DFT results

When AgPd2Ti2 in P4/mbm is calculated with MACE-MPA-0 (machine-learned potential), the formation enthalpy is -0.4 eV per atom.